DFT results

LaPt (space group Cmcm) by DFT-r2SCAN → density 10.96 g/cm³, energy above competing phases -78 meV/atom, cohesive energy 6.08 eV/atom, states at Fermi level 0.74 per eV per atom
Au1 K1 S2 (space group P4/mbm, no. 127) by r2SCAN+rVV10 with independent particles and HSE06's gap → electronic permittivity by independent particles 6.46, spread of the onset of absorption between polarisations 0.00 eV, limiting solar efficiency of a film 500 nm thick 8.6 %, absorption coefficient at 589 nm 0.00 per μm
Ga1 In1 P1 S1 (space group P3̄m1, no. 164) by r2SCAN+rVV10 → net magnetic moment 0.0 μB/atom
F8 Li1 N2 Na1 W2 (space group P1, no. 1) by DFT-HSE06 → calculated least direct gap 4.13 eV